Calculated properties

DFT (r2SCAN) predicts that a neutral Nb antisite on the Ta site (14-fold site) in W<sub>4</sub>NbTa<sub>2</sub> [Cm, no. 8] (pure-element reservoirs, 28-atom supercell) has a formation energy of 0.0 eV.
DFT (PBEsol) gives a (110) thin film of GaV<sub>2</sub> (t ≈ 11 Å, outermost Ga atoms replaced with Ge) a mean distance to the nearest neighbour of 2.500 Å, a height between the outermost atoms of 9.271 Å and a distance from a replaced site to the nearest atom of the rest of the film of 2.651 Å.
mBEEF predicts that a neutral vacancy on the Pt sublattice (site 5 of 7) in Al<sub>5</sub>Pt<sub>11</sub> [P2/m, no. 10] (in the platinum-rich limit, using a cell of 32 atoms) (remark: doubtful: it includes the strain energy of another functional's geometry) has a formation energy of 2.3 eV.
r²SCAN+D3(BJ)-ATM gives ZrI<sub>2</sub>Cl [Amm2, no. 38] a theoretical widest gap near the Fermi level of 0.760 eV and a theoretical gap between filled and empty levels of 0.361 eV.
GFN1-xTB (tight binding) predicts that a neutral vacancy on the Zr sublattice (site 3 of 3) in Zr<sub>2</sub>S<sub>3</sub> [P-31c, no. 163] (40 atoms/cell) has a density of states within about 0.4 eV of the Fermi level of 1.907 states/eV per atom.
PET-OMat-S (machine-learned potential) predicts that Ti4MnSe8 [F-43m] (remark: without LO-TO splitting) has a highest zone-center phonon of 279 cm-1.
DFT (r2SCAN) predicts that SnAgSi<sub>2</sub>Te<sub>4</sub> [P2/m, no. 10] has a theoretical band gap of 0.0 eV.
DD-PBE0 predicts that a neutral vacancy on the vanadium sublattice in VBiSrO<sub>5</sub> [P-1, no. 2] (32 atoms/cell) has a theoretical widest gap near the Fermi level of 3.278 eV, a theoretical gap between filled and empty levels of 3.278 eV, a net spin moment of the cell of 1 μB and a largest spin moment on one atom of 0.330 μB.